NbNi<sub>3</sub>Si<sub>4</sub> [No. 146] was studied in DFT-LDA (remark: doubtful: it includes the strain energy of another functional's geometry), where its formation energy equals -0.41 eV/atom.
O<sub>3</sub>Ti<sub>2</sub> [No. 71] was studied in r²SCAN, where its formation energy equals -3.17 eV/atom. In experiments on O3Ti2 (α, R-3c), the formation enthalpy is -3.15 eV/atom (298 K).
Within GGA-PBEsol, Al<sub>4</sub>CuTi [No. 38] is found to have a formation energy of -0.28 eV/atom.
tetragonal MgLaZn2Ga intermetallic [I-4m2] was studied in r²SCAN, where its formation energy equals -0.42 eV/atom.
Within optB88-vdW, N<sub>7</sub>Sc<sub>4</sub>Y<sub>3</sub> [No. 160] (remark: doubtful: it includes the strain energy of another functional's geometry) is found to have a formation energy of -2.07 eV/atom.
Within r²SCAN, In<sub>2</sub>KNaSi<sub>2</sub> [No. 99] is found to have a formation energy of -0.02 eV/atom.
CGe<sub>3</sub>Si<sub>2</sub> [No. 44] was studied in MS-PBEl, where its formation energy equals 0.31 eV/atom.
H4CrO2Br2 [C2/m] was studied in GGA-PBEsol, where its formation energy equals -0.97 eV/atom.
Al<sub>2</sub>MgSe<sub>4</sub> spinel was studied in GGA-PBEsol, where its formation energy equals -0.96 eV/atom.
Within MS0, AgHgLiSe<sub>3</sub>SiTe [No. 1] is found to have a formation energy of -0.46 eV/atom.
AgCaIS [No. 166] was studied in r²SCAN+D3(BJ), where its formation energy equals -1.46 eV/atom.
Within GGA-PBEsol, Ag<sub>3</sub>Cd [No. 187] is found to have a formation energy of -0.02 eV/atom.